An O atom (bonded to 2 Ga and 2 Zn; 2.44 Å from the defect) at interstitial H (charge -1; as H on metal; nearest metals Zn at 1.7 Å, Ga at 1.8 Å, Zn at 2.7 Å, Ga at 2.9 Å and Zn at 3.0 Å) in am-InGaZnO4 was studied in LAK on r²SCAN geometries (remark: such values missed their lab check; a learned potential made the glass; usually not the lowest form at this charge; the sign means little, as η is near 1), where its ¹⁷O quadrupole coupling constant (C_Q) equals -2.64 MHz.